[PBEsol ΔSCF on r²SCAN+rVV10 geometries] Si(100)-(2×1), with one H on each dimer atom, Mn atom (in C7H9Mn; bonded to 5 C, and to Si of the surface) of the adsorbed product of the step Si-H* + Mn(EtCp)2 → Si-Mn(EtCp)* + EtCpH, coverage 0.85 per nm² (remark: its lab check passed, but had no case like this; its calibration, in a metal, may not carry over; the product may have lower forms; less sure, as electrons probably drifted into a level that the hole pulls down; about the mean of a spin-split line; less sure for a transition metal in a compound): binding energy E_b of the manganese 2p3/2 level with respect to the vacuum level of the surface without adsorbates (calibrated to one measured line) = 645.23 eV